DFT results

formula; space group; case; functional; remark; electron effective mass [mₑ]
tetragonal InTlF3; I4/mmm; -; DFT-PBEsol; -; 0.76
rhombohedral ZnPbTe2; R3m; -; rVV10; doubtful; 0.33
SnGe3S4Se4; P222; -; MN15-L; -; 0.53
trigonal ordered Al0.5Ga0.5GeS3; P312; -; rev-vdW-DF2; -; 0.19
rhombohedral Th2S2SeH2; R-3m; 2D sheet, layer count 1; r2SCAN+rVV10; -; 0.68
W2Mo3S2Se8; Cm; -; r2SCAN+D3(BJ); doubtful; 0.65
Ba3SrSe3Te; Pmmm; -; DFT-r2SCAN; doubtful; 0.40
monoclinic Ba2GeNAs; P2_1/m; -; r2SCAN+SOC; doubtful: the gap is so narrow that the bands may be inverted; 0.28
monoclinic Nb2TaSe6H3; Cm; -; rVV10; doubtful; 0.62
cubic ordered Cs0.75Rb0.25PbBr3; Im-3m; -; DFT-PBEsol; -; 0.19
InGaAlP3; Cc; -; DFT-PBEsol; doubtful; 0.35
cubic ordered TaPtAl0.25In0.75; P-43m; -; DFT-PBEsol; -; 0.21
rhombohedral LaH2Cl; R-3m; 2D sheet, thickness of 2 layers; HISS; -; 1.23
Al3GaSb3As; R3m; -; DFT (LDA); -; 0.12
NaLi2Ca6N3Se3; C2/m; -; DFT-r2SCAN; -; 0.41
rhombohedral BiKSeTe; R3m; -; GAM; -; 0.17
CuAgMnSiS4; I-4; -; BEEF-vdW; doubtful; 3.71
rhombohedral BiTlLiCs; R3m; -; BEEF-vdW; -; 0.27
orthorhombic ZnSi2O5; Cmcm; -; DFT-r2SCAN; -; 0.41
monoclinic NbLi2O3; C2/m; -; DFT-PBEsol; -; 1.60
monoclinic Hg3Pb3SeTe4S; Cm; -; DFT-r2SCAN; -; 0.25
monoclinic ordered Al0.5Ga0.5SbO4; Cm; -; DFT-PBEsol; -; 0.28
Sn2Ge2S3Se5; Pm; -; PBEsol+D3(BJ); -; 0.46
Ge2Bi2S2Te3; Cm; -; rev-vdW-DF2; doubtful; 0.22